lone Zn adatom at an A-type step edge on the Zn(0001) surface / transition-state theory on PBEsol with r²SCAN+rVV10's prefactor (remark: the same calculation in r2SCAN+rVV10 missed its lab check on barriers; only a scale, as the barrier is under 3 kT) / Γ_hop per path on the terrace at 25 °C: 4.6e+11 s⁻¹ / Γ_hop per path on the terrace at 100 °C: 5.1e+11 s⁻¹ / Γ_hop per path on the terrace at 250 °C: 5.8e+11 s⁻¹ / Γ_hop per path on the terrace at 400 °C: 6.2e+11 s⁻¹
isolated Ag adatom at a close-packed step edge of Ta(110) / transition-state theory on RPBE with PBEsol's prefactor (remark: the same calculation in r2SCAN+rVV10 missed its lab check on barriers) / Γ_hop per path on the terrace at 25 °C: 7.5e+07 s⁻¹ / Γ_hop per path on the terrace at 100 °C: 5.2e+08 s⁻¹ / Γ_hop per path on the terrace at 250 °C: 4.6e+09 s⁻¹ / Γ_hop per path on the terrace at 400 °C: 1.6e+10 s⁻¹
one Cu adatom at the A step of Au(111), the step with a square microfacet / transition-state theory on r²SCAN+rVV10 (remark: this method missed its lab check on barriers) / Γ_hop per path on the terrace at 25 °C: 4.1e+10 s⁻¹ / Γ_hop per path on the terrace at 100 °C: 9.3e+10 s⁻¹
a single Ni adatom at an A step (with a square microfacet) of Cu(111) / transition-state theory on RPBE with r²SCAN+rVV10's prefactor (remark: the same calculation in r2SCAN+rVV10 missed its lab check on barriers; only a scale, as the barrier is under 3 kT) / Γ_hop per path on the terrace at 25 °C: 2.4e+11 s⁻¹ / Γ_hop per path on the terrace at 100 °C: 3.7e+11 s⁻¹ / Γ_hop per path on the terrace at 250 °C: 6.2e+11 s⁻¹ / Γ_hop per path on the terrace at 400 °C: 8.1e+11 s⁻¹
a single Pt adatom at an A step (with a square microfacet) of Zr(0001) / transition-state theory on RPBE with PBEsol's prefactor (remark: the same calculation in r2SCAN+rVV10 missed its lab check on barriers; the program warned about an electronic state; the slab's magnetism may be an artefact) / Γ_hop per path on the terrace at 25 °C: 7.4e+06 s⁻¹ / Γ_hop per path on the terrace at 100 °C: 9.3e+07 s⁻¹ / Γ_hop per path on the terrace at 250 °C: 1.7e+09 s⁻¹ / Γ_hop per path on the terrace at 400 °C: 8.3e+09 s⁻¹
isolated Hf adatom at a close-packed step edge of Rh(100) / transition-state theory on r²SCAN+rVV10 with PBEsol's prefactor (remark: this method missed its lab check on barriers; the program warned about an electronic state; the slab's magnetism may be an artefact) / Γ_hop per path on the terrace at 25 °C: 9.5e-06 s⁻¹ / Γ_hop per path on the terrace at 100 °C: 0.028 s⁻¹ / Γ_hop per path on the terrace at 250 °C: 260 s⁻¹ / Γ_hop per path on the terrace at 400 °C: 40000 s⁻¹
single Mo adatom at a B step (with a triangular microfacet) of fcc Co(111) / transition-state theory on RPBE (remark: the same calculation in r2SCAN+rVV10 missed its lab check on barriers; the adatom is metastable, as it's lower once it enters or rearranges the surface; functionals disagree on its spin) / Γ_hop per path on the terrace at 25 °C: 8.1e+06 s⁻¹ / Γ_hop per path on the terrace at 100 °C: 1.1e+08 s⁻¹ / Γ_hop per path on the terrace at 250 °C: 2.1e+09 s⁻¹ / Γ_hop per path on the terrace at 400 °C: 1.1e+10 s⁻¹
one Bi adatom at the A step of Os(0001), the step with a square microfacet / transition-state theory on RPBE with r²SCAN+rVV10's prefactor (remark: the same calculation in r2SCAN+rVV10 missed its lab check on barriers) / Γ_hop per path on the terrace at 25 °C: 3.8e+09 s⁻¹ / Γ_hop per path on the terrace at 100 °C: 1.2e+10 s⁻¹ / Γ_hop per path on the terrace at 250 °C: 4.5e+10 s⁻¹
a single Co adatom at a close-packed step of Pd(100) / transition-state theory on r²SCAN+rVV10 with PBEsol's prefactor (remark: this method missed its lab check on barriers; the slab's magnetism may be an artefact) / Γ_hop per path on the terrace at 25 °C: 0.00059 s⁻¹ / Γ_hop per path on the terrace at 100 °C: 0.90 s⁻¹ / Γ_hop per path on the terrace at 250 °C: 3800 s⁻¹ / Γ_hop per path on the terrace at 400 °C: 400000 s⁻¹
a single Mg adatom at a close-packed step of Ag(100) / transition-state theory on RPBE with r²SCAN+rVV10's prefactor (remark: the same calculation in r2SCAN+rVV10 missed its lab check on barriers) / Γ_hop per path on the terrace at 25 °C: 2e+07 s⁻¹ / Γ_hop per path on the terrace at 100 °C: 2.4e+08 s⁻¹ / Γ_hop per path on the terrace at 250 °C: 4.1e+09 s⁻¹ / Γ_hop per path on the terrace at 400 °C: 2e+10 s⁻¹
a single Bi adatom at an A step (with a square microfacet) of Pt(111) / transition-state theory on PBEsol (remark: the same calculation in r2SCAN+rVV10 missed its lab check on barriers) / Γ_hop per path on the terrace at 25 °C: 2.9e+08 s⁻¹ / Γ_hop per path on the terrace at 100 °C: 1.6e+09 s⁻¹ / Γ_hop per path on the terrace at 250 °C: 1.2e+10 s⁻¹ / Γ_hop per path on the terrace at 400 °C: 3.5e+10 s⁻¹
a single Ag adatom at an A step (with a square microfacet) of Hf(0001) / transition-state theory on r²SCAN+rVV10 with PBEsol's prefactor (remark: this method missed its lab check on barriers; the slab's magnetism may be an artefact; only a scale, as the barrier is under 3 kT) / Γ_hop per path on the terrace at 250 °C: 7.7e+10 s⁻¹ / Γ_hop per path on the terrace at 400 °C: 1.5e+11 s⁻¹
a single Mg adatom at a B step (with a triangular microfacet) of Ir(111) / transition-state theory on r²SCAN+rVV10 (remark: this method missed its lab check on barriers; the program warned about an electronic state) / Γ_hop per path on the terrace at 25 °C: 1.3e+10 s⁻¹ / Γ_hop per path on the terrace at 100 °C: 3.9e+10 s⁻¹ / Γ_hop per path on the terrace at 250 °C: 1.4e+11 s⁻¹
one Ir adatom at the A step of Ni(111), the step with a square microfacet / transition-state theory on RPBE (remark: the same calculation in r2SCAN+rVV10 missed its lab check on barriers; only a scale, as the barrier is under 3 kT) / Γ_hop per path on the terrace at 25 °C: 3.9e+11 s⁻¹ / Γ_hop per path on the terrace at 100 °C: 5.3e+11 s⁻¹ / Γ_hop per path on the terrace at 250 °C: 7.7e+11 s⁻¹ / Γ_hop per path on the terrace at 400 °C: 9.4e+11 s⁻¹
isolated Au(ads) at step B (triangular microfacet) of Re(0001) / transition-state theory on PBEsol with r²SCAN+rVV10's prefactor (remark: the same calculation in r2SCAN+rVV10 missed its lab check on barriers) / Γ_hop per path on the terrace at 25 °C: 6.9e+08 s⁻¹ / Γ_hop per path on the terrace at 100 °C: 3.2e+09 s⁻¹ / Γ_hop per path on the terrace at 250 °C: 1.8e+10 s⁻¹ / Γ_hop per path on the terrace at 400 °C: 4.7e+10 s⁻¹
one Zn adatom at the A step of Al(111), the step with a square microfacet / transition-state theory on RPBE with r²SCAN+rVV10's prefactor (remark: the same calculation in r2SCAN+rVV10 missed its lab check on barriers; only a scale, as the barrier is under 3 kT) / Γ_hop per path on the terrace at 25 °C: 3.4e+11 s⁻¹ / Γ_hop per path on the terrace at 100 °C: 4.5e+11 s⁻¹ / Γ_hop per path on the terrace at 250 °C: 6.4e+11 s⁻¹ / Γ_hop per path on the terrace at 400 °C: 7.7e+11 s⁻¹